Calculated properties

gaseous La(NMe2)2, name: bis(dimethylamido)lanthanum; ωB97M-V//ωB97X-D3(BJ) (remark: not checked against measurements); adiabatic ionization energy: 4.54 eV
gaseous BMe2(SMe2), name: (dimethyl sulfide)dimethylboron; ωB97M-V//ωB97X-D3(BJ) (remark: not checked against measurements); adiabatic ionization energy: 4.81 eV
gaseous CoCp(PF3), name: (cyclopentadienyl)(trifluorophosphine)cobalt; r2SCAN-D4//ωB97X-D3(BJ) (remark: not checked against measurements; a ground state's spin is unsure); adiabatic ionization energy: 7.40 eV
gaseous AsMe(NHtBu), name: (tert-butylamido)(methyl)arsenic; ωB97M-V//ωB97X-D3(BJ) (remark: not checked against measurements); adiabatic ionization energy: 6.31 eV
gaseous SeCl(NiPr2), name: chloro(diisopropylamido)selenium; ωB97M-V//ωB97X-D3(BJ) (remark: not checked against measurements; the ion is at best metastable); adiabatic ionization energy: 7.83 eV